Calculated properties

When an unsupported 1.9-nm-thick nanosheet with (110) faces, made of RuAl (ruthenium monoaluminide) (#221) (9 atomic layers thick, top surface covered by an ordered hydrogen overlayer at 7.9 atoms nm⁻², T = 300 K, current ∥ [001]) is calculated with RPBE on rescaled r²SCAN geometries (remark: not checked against measurements; a slightly lower magnetic state may exist), the ballistic conductance per width (Fermi level shifted by -0.2 eV) is 27.8 G₀/nm, the ballistic conductance per width (Fermi level shifted by -0.1 eV) is 28.9 G₀/nm, the ballistic conductance per width (Fermi level shifted by +0.1 eV) is 24.8 G₀/nm and the ballistic conductance per width (Fermi level shifted by +0.2 eV) is 22.9 G₀/nm.